Calculated properties

formula & system & theory & remark & emission peak if radiative (hole capture at charge -1) [eV] \\
\hline
sphalerite (SZn) & Ag interstitial & r2SCAN with HSE06 band edges & a lower state may be missing; such peaks were too low in GaN & 2.53 \\